DFT results

cation-deficient wurtzite ZnO with 6.25% of cation sites vacant to compensate In on 12.5% of cation sites, stress-free, Zn39In6O48 SQS supercell, one configuration by PBEsol (remark: not checked against measurements; the gap is narrow, which makes responses unsure) => piezoelectrically stiffened longitudinal sound velocity along the c axis 5.40 km/s
β-Si3N4(0001) with 6.0 NH2 and 6.0 NH per nm², etch step (*N)2(*NH)Si(SH) + HF(g) + H2O(g) → (*N)2(*NH)SiF + H2O(g) + H2S(g) (HF replacing SH, with H2O as the proton's relay), 1.50 nm² cell by HSE06-D3(BJ)//r²SCAN+rVV10 with a ωB97M-V cluster correction (remark: r2SCAN+rVV10 missed its lab check on barriers; a barrierless path may exist; a higher saddle may lie on the way) => barrier height relative to the separated reactants 0.71 eV, Ea,rev (from adsorbed products) 2.20 eV